Relaxed structures from a DFT study of SiMe3(NMe2) adsorbed on bare 4H-SiC(11-20)

They can include metastable forms and reference structures, such as a clean host or a free molecule. Learned potentials proposed many of the starting structures, and made any amorphous part.

A slab (C61H15NSi57), relaxed in r2SCAN+rVV10 with the first 48 atoms held:
134
Lattice="10.6518 0 0 0 10.0683 0 0 0 30" pbc="T T F"
C 5.322 3.176 5
C 10.648 3.176 5
C 0.009 8.21 5
C 5.334 8.21 5
C 3.58 0.685 5.093
C 8.906 0.686 5.093
C 1.751 5.72 5.093
C 7.077 5.72 5.093
Si 0.177 4.915 5.233
Si 5.503 4.915 5.233
Si 5.154 9.95 5.233
Si 10.48 9.95 5.233
Si 3.742 2.418 5.278
Si 9.068 2.418 5.278
Si 1.589 7.452 5.278
Si 6.915 7.453 5.278
Si 2.654 0.008 6.533
Si 7.98 0.009 6.532
C 0.896 0.635 6.545
C 6.222 0.635 6.545
Si 0.884 2.519 6.497
Si 6.21 2.519 6.497
Si 2.677 5.043 6.533
Si 8.003 5.043 6.533
C 4.435 5.669 6.545
C 9.761 5.669 6.545
Si 4.447 7.553 6.497
Si 9.773 7.553 6.497
C 2.646 3.164 6.559
C 7.971 3.164 6.558
C 2.685 8.198 6.559
C 8.011 8.198 6.559
C 3.536 0.614 8.109
C 8.862 0.615 8.109
Si 3.553 2.506 8.117
Si 8.879 2.507 8.117
C 0.009 3.133 8.095
C 5.335 3.133 8.095
Si 0.018 5.021 8.114
Si 5.344 5.021 8.114
C 1.795 5.648 8.109
C 7.121 5.649 8.109
Si 1.778 7.54 8.117
Si 7.104 7.542 8.118
C 5.322 8.167 8.096
C 10.648 8.167 8.095
Si 5.313 10.055 8.114
Si 10.639 10.055 8.114
C 0.888 0.616 9.645
Si 0.883 2.511 9.642
Si 6.208 2.506 9.645
C 2.659 3.143 9.642
C 7.984 3.144 9.643
Si 2.669 5.031 9.643
Si 7.993 5.03 9.644
C 4.445 5.652 9.641
C 9.769 5.651 9.643
Si 9.772 7.547 9.643
Si 4.449 7.551 9.644
C 2.67 8.178 9.644
C 7.998 8.178 9.645
Si 2.669 10.064 9.65
Si 7.984 10.066 9.646
C 6.208 0.614 9.661
C 3.543 0.614 11.185
C 8.86 0.612 11.185
Si 3.556 2.503 11.166
Si 8.876 2.503 11.167
C 0.004 3.132 11.191
C 5.338 3.128 11.194
Si 0.016 5.021 11.171
Si 5.343 5.017 11.167
C 7.12 5.648 11.18
C 1.79 5.65 11.177
Si 1.774 7.544 11.17
Si 7.099 7.543 11.169
C 5.323 8.173 11.186
C 10.643 8.167 11.195
Si 5.322 10.061 11.224
Si 10.639 10.055 11.173
C 0.911 0.634 12.736
C 2.639 3.165 12.712
C 7.971 3.162 12.731
Si 2.677 5.042 12.746
C 4.425 5.678 12.717
C 9.759 5.667 12.744
C 2.68 8.201 12.726
C 8.003 8.194 12.738
Si 2.679 0.014 12.768
Si 7.969 0.009 12.764
C 6.212 0.623 12.818
Si 0.889 2.515 12.778
Si 6.207 2.506 12.798
Si 8 5.039 12.756
Si 4.443 7.563 12.771
Si 9.764 7.551 12.792
Si 3.718 2.41 13.994
Si 9.091 2.419 13.982
Si 0.184 4.916 14.046
Si 5.485 4.935 14.027
Si 1.591 7.449 13.999
Si 6.873 7.432 13.983
Si 10.497 9.947 14.036
C 3.591 0.682 14.209
C 8.928 0.687 14.194
C 1.757 5.717 14.199
C 7.075 5.703 14.203
C 0.011 3.175 14.289
C 5.282 3.204 14.257
C 0.009 8.208 14.294
C 5.302 8.18 14.262
Si 5.233 9.979 14.324
H 7.654 9.19 15.941
H 2.542 9.017 16.031
H 6.005 2.307 16.11
N 5.83 0.178 16.207
H 7.532 1.418 16.202
H 3.749 7.818 16.514
C 6.51 1.466 16.577
H 6.314 8.199 16.61
C 6.796 9.173 16.62
H 2.513 1.66 16.812
C 3.199 8.7 16.844
H 4.018 2.526 17.108
Si 4.311 0.041 17.318
C 3.415 1.673 17.424
H 7.165 9.397 17.621
H 6.535 1.564 17.665
H 2.582 8.436 17.709
H 3.125 1.848 18.464
C 4.993 9.71 19.019
H 5.414 8.706 19.082
H 5.735 0.349 19.393
H 4.142 9.748 19.706

A slab (C61H15NSi57), relaxed in r2SCAN+rVV10 with the first 48 atoms held:
134
Lattice="10.6518 0 0 0 10.0683 0 0 0 30" pbc="T T F"
C 5.322 3.176 5
C 10.648 3.176 5
C 0.009 8.21 5
C 5.334 8.21 5
C 3.58 0.685 5.093
C 8.906 0.686 5.093
C 1.751 5.72 5.093
C 7.077 5.72 5.093
Si 0.177 4.915 5.233
Si 5.503 4.915 5.233
Si 5.154 9.95 5.233
Si 10.48 9.95 5.233
Si 3.742 2.418 5.278
Si 9.068 2.418 5.278
Si 1.589 7.452 5.278
Si 6.915 7.453 5.278
Si 2.654 0.008 6.533
Si 7.98 0.009 6.532
C 0.896 0.635 6.545
C 6.222 0.635 6.545
Si 0.884 2.519 6.497
Si 6.21 2.519 6.497
Si 2.677 5.043 6.533
Si 8.003 5.043 6.533
C 4.435 5.669 6.545
C 9.761 5.669 6.545
Si 4.447 7.553 6.497
Si 9.773 7.553 6.497
C 2.646 3.164 6.559
C 7.971 3.164 6.558
C 2.685 8.198 6.559
C 8.011 8.198 6.559
C 3.536 0.614 8.109
C 8.862 0.615 8.109
Si 3.553 2.506 8.117
Si 8.879 2.507 8.117
C 0.009 3.133 8.095
C 5.335 3.133 8.095
Si 0.018 5.021 8.114
Si 5.344 5.021 8.114
C 1.795 5.648 8.109
C 7.121 5.649 8.109
Si 1.778 7.54 8.117
Si 7.104 7.542 8.118
C 5.322 8.167 8.096
C 10.648 8.167 8.095
Si 5.313 10.055 8.114
Si 10.639 10.055 8.114
C 0.888 0.617 9.644
Si 0.884 2.511 9.643
Si 6.208 2.505 9.645
C 2.66 3.144 9.643
C 7.984 3.144 9.642
Si 2.669 5.031 9.643
Si 7.993 5.03 9.643
C 4.445 5.652 9.642
C 9.769 5.652 9.643
Si 9.772 7.547 9.643
Si 4.449 7.551 9.646
C 2.671 8.178 9.645
C 7.997 8.178 9.644
Si 2.669 10.065 9.649
Si 7.984 10.066 9.645
C 6.208 0.613 9.663
C 3.544 0.615 11.183
C 8.857 0.613 11.182
Si 3.557 2.504 11.167
Si 8.876 2.505 11.166
C 0.005 3.134 11.191
C 5.339 3.125 11.195
Si 0.016 5.022 11.171
Si 5.344 5.014 11.167
C 7.119 5.649 11.177
C 1.791 5.651 11.177
Si 1.775 7.545 11.171
Si 7.099 7.543 11.168
C 5.322 8.171 11.192
C 10.643 8.169 11.194
Si 5.32 10.059 11.228
Si 10.637 10.057 11.172
C 0.912 0.636 12.731
C 2.643 3.166 12.714
C 7.97 3.165 12.724
Si 2.676 5.043 12.747
C 4.428 5.671 12.721
C 9.758 5.671 12.742
C 2.682 8.202 12.73
C 8.002 8.198 12.734
Si 2.676 0.017 12.761
Si 7.966 0.012 12.762
C 6.207 0.617 12.831
Si 0.889 2.519 12.781
Si 6.21 2.501 12.802
Si 8 5.04 12.751
Si 4.444 7.554 12.777
Si 9.763 7.555 12.79
Si 3.721 2.413 13.999
Si 9.088 2.434 13.982
Si 0.185 4.922 14.044
Si 5.492 4.923 14.026
Si 6.88 7.435 13.983
Si 1.585 7.455 13.999
Si 10.501 9.952 14.032
C 3.582 0.687 14.203
C 8.94 0.705 14.168
C 1.758 5.721 14.198
C 7.076 5.706 14.198
C 0.012 3.184 14.288
C 5.3 3.192 14.27
C 0.004 8.212 14.291
C 5.301 8.169 14.281
Si 5.211 9.964 14.339
H 2.672 9.319 15.936
H 2.99 7.559 16.041
H 7.432 8.888 16.117
H 7.751 0.549 16.173
N 5.688 0.051 16.258
H 5.91 2.157 16.263
H 6.014 6.725 16.613
C 2.989 8.504 16.592
C 7.118 9.829 16.571
C 5.396 1.395 16.846
H 4.325 1.589 16.792
Si 4.712 8.804 17.226
H 2.283 8.421 17.422
C 5.68 7.238 17.511
H 7.247 9.751 17.654
H 5.722 1.42 17.884
H 4.997 6.564 18.041
H 6.538 7.398 18.166
C 4.524 9.541 18.944
H 3.859 0.335 18.983
H 5.468 9.811 19.422
H 4.073 8.754 19.557

A slab (C61H15NSi57), relaxed in r2SCAN+rVV10 with the first 48 atoms held:
134
Lattice="10.6518 0 0 0 10.0683 0 0 0 30" pbc="T T F"
C 5.322 3.176 5
C 10.648 3.176 5
C 0.009 8.21 5
C 5.334 8.21 5
C 3.58 0.685 5.093
C 8.906 0.686 5.093
C 1.751 5.72 5.093
C 7.077 5.72 5.093
Si 0.177 4.915 5.233
Si 5.503 4.915 5.233
Si 5.154 9.95 5.233
Si 10.48 9.95 5.233
Si 3.742 2.418 5.278
Si 9.068 2.418 5.278
Si 1.589 7.452 5.278
Si 6.915 7.453 5.278
Si 2.654 0.008 6.533
Si 7.98 0.009 6.532
C 0.896 0.635 6.545
C 6.222 0.635 6.545
Si 0.884 2.519 6.497
Si 6.21 2.519 6.497
Si 2.677 5.043 6.533
Si 8.003 5.043 6.533
C 4.435 5.669 6.545
C 9.761 5.669 6.545
Si 4.447 7.553 6.497
Si 9.773 7.553 6.497
C 2.646 3.164 6.559
C 7.971 3.164 6.558
C 2.685 8.198 6.559
C 8.011 8.198 6.559
C 3.536 0.614 8.109
C 8.862 0.615 8.109
Si 3.553 2.506 8.117
Si 8.879 2.507 8.117
C 0.009 3.133 8.095
C 5.335 3.133 8.095
Si 0.018 5.021 8.114
Si 5.344 5.021 8.114
C 1.795 5.648 8.109
C 7.121 5.649 8.109
Si 1.778 7.54 8.117
Si 7.104 7.542 8.118
C 5.322 8.167 8.096
C 10.648 8.167 8.095
Si 5.313 10.055 8.114
Si 10.639 10.055 8.114
C 0.883 0.614 9.649
C 6.213 0.616 9.644
Si 0.882 2.507 9.641
Si 6.21 2.511 9.642
C 2.658 3.143 9.644
C 7.985 3.145 9.642
Si 2.668 5.03 9.645
Si 7.995 5.032 9.644
C 4.445 5.651 9.645
C 9.771 5.653 9.644
Si 4.447 7.546 9.646
Si 9.776 7.55 9.648
C 2.671 8.176 9.647
C 7.998 8.178 9.645
Si 2.659 10.064 9.645
Si 7.993 10.065 9.646
C 3.536 0.611 11.182
C 8.866 0.614 11.179
Si 3.553 2.503 11.167
Si 8.879 2.503 11.167
C 0.007 3.135 11.188
C 5.333 3.133 11.191
Si 0.018 5.022 11.172
Si 5.344 5.021 11.173
C 1.795 5.648 11.183
C 7.12 5.65 11.181
Si 1.775 7.542 11.176
Si 7.106 7.543 11.174
C 5.321 8.166 11.198
C 10.649 8.169 11.197
Si 5.314 10.054 11.173
Si 10.646 10.059 11.201
C 6.23 0.633 12.737
C 2.645 3.161 12.729
C 7.968 3.168 12.718
C 4.434 5.667 12.747
C 9.761 5.67 12.74
C 2.68 8.191 12.744
C 8.015 8.198 12.73
Si 2.644 0.006 12.757
Si 7.995 0.012 12.76
C 0.888 0.625 12.761
Si 0.882 2.505 12.768
Si 6.214 2.516 12.782
Si 2.675 5.04 12.758
Si 8.004 5.045 12.754
Si 4.443 7.551 12.796
Si 9.784 7.563 12.802
Si 3.758 2.415 13.988
Si 9.037 2.408 14.005
Si 0.171 4.912 14.045
Si 1.568 7.44 14.022
Si 6.921 7.454 14.007
Si 5.164 9.949 14.043
Si 5.508 4.915 14.05
C 3.59 0.684 14.197
C 8.912 0.678 14.186
C 1.752 5.701 14.212
C 7.081 5.719 14.202
Si 10.56 10 14.239
C 5.331 3.174 14.289
C 10.634 3.167 14.277
C 5.338 8.21 14.295
C 10.651 8.203 14.303
H 0.541 1.6 15.401
H 1.713 0.173 15.897
C 0.746 0.664 16.004
H 2.261 3.623 16.194
H 10.596 0.092 16.476
H 9.373 4.367 16.743
H 3.376 2.428 16.907
C 2.473 3.018 17.082
H 0.395 4.669 17.243
H 8.331 2.176 17.305
Si 1.059 1.901 17.512
C 10.108 4.205 17.545
N 10.29 2.794 17.823
H 2.687 3.708 17.902
C 9.042 2.126 18.142
H 9.208 1.071 18.372
H 9.738 4.728 18.436
H 2.33 0.12 18.651
C 1.477 0.749 18.914
H 8.566 2.584 19.017
H 0.646 0.088 19.169
H 1.736 1.319 19.809

A slab (C61H15NSi57), relaxed in r2SCAN+rVV10 with the first 48 atoms held:
134
Lattice="10.6518 0 0 0 10.0683 0 0 0 30" pbc="T T F"
C 5.322 3.176 5
C 10.648 3.176 5
C 0.009 8.21 5
C 5.334 8.21 5
C 3.58 0.685 5.093
C 8.906 0.686 5.093
C 1.751 5.72 5.093
C 7.077 5.72 5.093
Si 0.177 4.915 5.233
Si 5.503 4.915 5.233
Si 5.154 9.95 5.233
Si 10.48 9.95 5.233
Si 3.742 2.418 5.278
Si 9.068 2.418 5.278
Si 1.589 7.452 5.278
Si 6.915 7.453 5.278
Si 2.654 0.008 6.533
Si 7.98 0.009 6.532
C 0.896 0.635 6.545
C 6.222 0.635 6.545
Si 0.884 2.519 6.497
Si 6.21 2.519 6.497
Si 2.677 5.043 6.533
Si 8.003 5.043 6.533
C 4.435 5.669 6.545
C 9.761 5.669 6.545
Si 4.447 7.553 6.497
Si 9.773 7.553 6.497
C 2.646 3.164 6.559
C 7.971 3.164 6.558
C 2.685 8.198 6.559
C 8.011 8.198 6.559
C 3.536 0.614 8.109
C 8.862 0.615 8.109
Si 3.553 2.506 8.117
Si 8.879 2.507 8.117
C 0.009 3.133 8.095
C 5.335 3.133 8.095
Si 0.018 5.021 8.114
Si 5.344 5.021 8.114
C 1.795 5.648 8.109
C 7.121 5.649 8.109
Si 1.778 7.54 8.117
Si 7.104 7.542 8.118
C 5.322 8.167 8.096
C 10.648 8.167 8.095
Si 5.313 10.055 8.114
Si 10.639 10.055 8.114
C 0.89 0.617 9.636
Si 0.891 2.511 9.635
C 7.98 3.146 9.642
Si 2.669 5.024 9.645
Si 7.993 5.032 9.642
C 4.445 5.652 9.647
C 9.769 5.653 9.64
Si 9.775 7.548 9.643
Si 4.449 7.551 9.65
C 2.673 8.178 9.642
C 7.997 8.177 9.646
Si 2.671 10.066 9.648
Si 7.984 10.064 9.639
C 6.208 0.612 9.657
Si 6.204 2.504 9.65
C 2.667 3.14 9.652
C 3.546 0.614 11.175
C 8.861 0.61 11.168
Si 3.542 2.5 11.207
Si 8.879 2.501 11.155
C 0.009 3.135 11.177
C 5.322 3.138 11.216
Si 0.02 5.022 11.162
Si 5.343 5.022 11.172
C 1.797 5.646 11.179
C 7.115 5.651 11.179
Si 1.786 7.541 11.173
Si 7.099 7.545 11.171
C -0.001 8.168 11.191
C 5.323 8.165 11.204
Si 5.313 10.058 11.213
Si 10.646 10.057 11.163
Si 7.974 0.006 12.743
C 0.926 0.637 12.706
C 7.951 3.161 12.716
Si 7.997 5.04 12.741
C 9.747 5.679 12.726
C 2.698 8.192 12.721
C 8.004 8.192 12.737
Si 2.699 0.018 12.77
C 6.209 0.62 12.794
Si 0.91 2.523 12.756
Si 6.203 2.483 12.758
C 2.674 3.155 12.751
Si 2.673 5.024 12.757
C 4.44 5.644 12.752
Si 4.46 7.559 12.814
Si 9.77 7.561 12.785
Si 9.096 2.418 13.934
Si 0.171 4.935 14.02
Si 6.895 7.447 14.012
Si 1.598 7.469 13.999
Si 10.525 9.956 14.008
C 8.955 0.691 14.134
Si 5.502 4.932 14.062
C 3.548 0.647 14.214
C 10.637 3.199 14.219
C 1.742 5.734 14.183
C 7.086 5.701 14.22
Si 3.489 2.45 14.32
C 0.01 8.217 14.283
C 5.331 8.203 14.316
Si 5.182 10.01 14.27
C 5.316 3.135 14.389
H 8.168 3.761 15.63
H 1.586 3.106 15.698
H 7.891 0.053 15.845
C 2.658 3.075 15.885
N 5.839 0.618 16.006
Si 6.061 2.499 15.993
H 2.977 4.071 16.197
H 8.577 2.148 16.33
C 7.855 2.962 16.314
C 7.051 9.982 16.526
H 6.81 8.921 16.616
H 3.809 0.692 16.69
H 2.809 2.37 16.701
H 4.614 9.208 16.884
C 4.745 0.221 16.963
H 7.902 3.439 17.299
H 7.3 0.296 17.52
H 5.419 4.244 17.547
C 5.309 3.154 17.576
H 4.273 2.93 17.795
H 5.046 0.485 17.977
H 5.93 2.802 18.405
